{"compound": "Ge3Te4", "space_group": "R3m", "method": "rev-vdW-DF2", "ΔHf [eV atom⁻¹]": 0.0}
{"compound": "ScCuGe", "space_group": "P-62m", "method": "r2SCAN meta-GGA", "ΔHf [eV atom⁻¹]": -0.7}
{"compound": "Y2PdSb2", "space_group": "R3m", "method": "r2SCAN meta-GGA", "ΔHf [eV atom⁻¹]": -1.3}
{"compound": "InHf2ZrN2", "space_group": "P63/mmc", "method": "r2SCAN meta-GGA", "ΔHf [eV atom⁻¹]": -1.4}